First-principles data

Compound  Space group  Case  Theory  Remark  Result
Ag2SbInTe4  C2  -  HSE06  -  computed E_g 0.9 eV
Be4Cd2Se3Te3  P3m1  -  rSCAN  -  effective mass of electrons 0.20 m_0
SnIn2PbO6  R-3  at 3 GPa  HSE06  -  volume change -2.982 %
GaU  P-6m2  -  PBEsol+SOC  doubtful  largest atomic spin magnetic moment 0.040 μ_B
hexagonal close-packed Nb  -  -  GW (G₀W₀@PBEsol)  -  DOS within ~0.2 eV of E_F 1.346 states/eV per atom; average band velocity magnitude at E_F 4.716 10⁵ m/s
Sn2TaSSe5  P3m1  -  rev-vdW-DF2  -  DOS within ~0.2 eV of E_F 0.284 states/eV per atom
W3NbSe8  Imm2  -  r2SCAN+D3(BJ)  -  lattice parameter along the a axis 3.341 Å; lattice constant b 25.89 Å; lattice parameter c 5.785 Å; ρ 8.472 g/cm³; mean nearest-neighbour (NN) spacing 2.537 Å
TiNiO3  R-3  -  GGA-PBEsol  -  cell volume per atom 10 Å³/atom
PdBaS2  Cmcm  -3% biaxial strain in the (001) plane  PBEsol+DMFT  -  largest long-lived d-shell local moment in the paramagnetic state 0.014 μ_B; largest equal-time local magnetic moment of any d shell 0.790 μ_B
Mn2Sr2OSe2F2  I4/mmm  spins alternating (101) planes  HSE06  -  computed E_g 2.5 eV
ZnLa2MnO6  R-3  -  B3LYP  -  net magnetic moment μ 0.3 μ_B/atom
Al8PtIrFe6  I4/mmm  -  GGA-PBEsol  -  DOS within ~0.4 eV of E_F 0.839 states/eV per atom; spin polarization near E_F -47.10 %; largest atomic spin magnetic moment 0.733 μ_B; atomic orbital magnetic moment (most magnetic element) 0.031 μ_B
Mn5WZr4  P4/mmm  -  optPBE-vdW  -  DOS within ~0.2 eV of E_F 0.898 states/eV per atom; spin polarization near E_F -28.53 %; largest atomic spin magnetic moment 0.744 μ_B
NbZn2In  P4/mmm  -  GGA-PBEsol  -  bulk modulus B_0 128 GPa
CuCsC2  P4/mmm  -  SevenNet-0 (machine-learned potential)  -  formation energy per atom 0.2 eV per atom
InAu2Gd2  P4/mbm  -  r²SCAN  -  Debye temperature derived from elastic moduli 207.1 K